Zn2GeTe4 (I-42m); HSE06; total magnetic moment per atom 0.00 μB per atom
Mg5CdO6 (C2/m); r²SCAN's bands fitted to HSE06's (with spin-orbit coupling); Eg used (HSE06+SOC) 4.55 eV
Sm3ZnO (Cmcm, #63); phonons alone in r²SCAN, at 300 K; electronic mean free path ℓ at T = 300 K from r²SCAN, with any spin–orbit coupling correction included 2.5 nm; resistivity due to phonon scattering at 300 K, calculated with the r2SCAN functional and any correction for spin-orbit interaction 97.35 uOhm cm
Sc12Ni6In (Im-3, #204); r2SCAN; cell volume per atom 19.3 Å3/atom
Ga4GeSb2Se (I-42m, #121); HSE06; calculated minimum direct energy gap 0.72 eV
AgIn5Se8 (P-42m, #111); perturbation theory (r²SCAN); ε∞ (AMSET input) 7.3
Mg3Ti2O7 (Cmc21, #36); HSE06; total magnetic moment per atom 0.00 μB per atom
BaSrSmSbO6 (F-43m), (210) surface; r2SCAN (remark: may be polar); surface energy γ 1.34 J m⁻²